Simulation summary

We ran HISS on dangling bond on a Si atom bonded to three Si, with added NH2, near the interface of Si2N2O on Si(001) (distance from interface 2 into the Si: 1.0 Å) (remark: one site in one model; shallow levels aren't counted; a lower structure may be missing; the passivant also bonds to other atoms; its depth differs with its charge) and found that its stable charge across the gap of Si is 0.00 e.
We ran HISS on P_Si close to the Si4O5N2–Si(001) interface (distance from interface 1 into the Si: 3.5 Å) (remark: one site in one model; shallow levels aren't counted) and found that its stable charge across the gap of Si is 1 e.
When V_O near the SiO2/Si(001) interface (at a depth of 3.1 Å in amorphous SiO2 from interface 2, 2-fold coordinated by Si) is calculated with TASK (remark: one site in one model; shallow levels aren't counted), the stable charge across the gap of Si is 0.00 e.
We ran HISS on an O vacancy with added 2 F near the interface of HfO2/SiO2 on Si(001) (interface 1 (upper Si(001) against SiO2) + 0.1 Å into a-SiO2) (remark: one site in one model; shallow levels aren't counted) and found that its stable charge across the gap of Si is 0.00 e.
When Si on Hf's site near the interface of HfO2 on Si(001) (3.1 Å inside amorphous HfO2 from interface 1 between HfO2 and the upper (001) surface of Si, 6-fold O-coordinated site) is calculated with TASK (remark: one site in one model; shallow levels aren't counted), the stable charge across the gap of Si is 0.00 e.
When Si on Al's site near the interface of Al2O3 on Si(001) (2.5 Å into amorphous Al2O3 from interface 2, the lower (001) face of Si against Al2O3, site bonded to 4 O) is calculated with hybrid DFT (HSE06) (remark: one site in one model; shallow levels aren't counted; includes a wider rearrangement of the stack), the stable charge across the gap of Si is 1 e.